DFT results

At the HSE06 level, B_Si-Au_Si in c-elemental silicon (charge +1, spin 1/2, about C3v symmetry, nucleus: Si with 4 Si at 2.35 to 2.38 Å, 6.2 Å from the atom with the most spin, mean of 3 alike) (remark: sensitive to the k-mesh; the isotropic part lacks core polarization) shows an isotropic ²⁹Si hyperfine coupling a of -10.1 MHz and an axial ²⁹Si hyperfine coupling b (A∥ = a + 2b) of -3.66 MHz.